First-principles data

Compound & System & Functional & Remark & Standard deviation over atoms of the initial-state Ga 1s shift [eV] & Lowest initial-state Ga 1s binding-energy shift (relative to their mean) [eV] & Highest initial-state Ga 1s binding-energy shift (relative to their mean) [eV] \\
\hline
low-density a-InGaZnO4 (ρ = 5.24 g/cm³) & 24 Ga atoms, defect-free, melt-quenched sample 5 & r²SCAN & not checked against measurements; a learned potential made the glass & 0.30 & -0.80 & 0.46 \\